{"compound": "wurtzite AlN", "space_group": "P63mc", "system": "Ca on Al's site next to Zr on Al's site, charge -1, spin 1/2, about Cs symmetry, nucleus: N with 3 Al at 1.88 Å and 1 Zr at 2.15 Å, 2.15 Å from the atom with the most spin", "method": "HSE", "isotropic part of the nitrogen-14 hyperfine tensor [MHz]": -1.40, "axial part b of the ¹⁴N hyperfine interaction (A∥ = a_iso + 2b) [MHz]": 1.86, "C_Q(¹⁴N) [MHz]": -0.79, "η_Q": 0.56, "local spin population from Voronoi analysis [electrons]": 0.051, "net p-electron spin within the atom's projector augmented-wave sphere [electrons]": 0.011}